DFT results

Calculations on TiZrSrBaO₆ [Pmmm] with LAK yield an electron effective mass of 0.69 m_0.
Calculations on Zr3Si3N8 [R3] with DFT-PBEsol yield an electron effective mass of 1.05 m_0.
Calculations on Al₂BN₃ [P6₃mc] with DFT (r2SCAN) yield an electron effective mass of 0.49 m_0.
Calculations on Sn₃N₄ [I4̄3d] with DFT-PBEsol yield an electron effective mass of 0.08 m_0.